Calculated properties

Within HSE06, Na15Rb2CsAs6 (space group P31m) is found to have a calculated band gap of 0.39 eV.
Within SG4, the (110) face of Al4CuNi2Pt (space group P4mm) (slab thickness = 4.1 Å) is found to have a work function of 4.71 eV.
Rh6MnTa (space group P4/mmm) was studied in AM05, where its density of states within about 0.4 eV of the Fermi level equals 0.990 states/eV per atom, its spin polarisation near the Fermi level equals 23.21 % and its largest spin moment on one atom equals 3.240 μB.
The (010) face of Zn2MgSrF8 (space group Cmmm) (slab thickness = 7.0 Å) was studied in vdW-DF3-opt1, where its calculated smallest direct gap equals 4.581 eV.
Within PBEsol, the (10-10) face of Co5Fe (space group P-3m1) (slab thickness = 13.6 Å) (remark: doubtful: the cells may differ in a second way, such as a distortion that only some of them made, so their differences needn't come from the stated change) is found to have a net moment of 1.71 μB/atom.
The (11-20) face of MoTa2N3 (space group P-6m2) (slab thickness = 7.3 Å) was studied in r2SCAN, where its density of states within about 0.2 eV of the Fermi level equals 0.429 states/eV per atom.
The point defect Sb_{Se} (site 1 of 5) in a sheet of ordered Hf0.75Ti0.25S0.75Se1.25 (substituted fraction x = 1/15) was studied in HSE06, where its calculated widest gap near the Fermi level equals 0.354 eV and its calculated gap between filled and empty levels equals 0.000 eV.
The point defect Ca_{Sc} in orthorhombic perovskite scandium aluminate (substituted fraction x = 1/8) was studied in r2SCAN (remark: doubtful: the moment doesn't fit the electron count, so bands are partly filled on this k-mesh), where its net spin moment of the cell equals 0.585 μB and its largest spin moment on one atom equals 0.082 μB.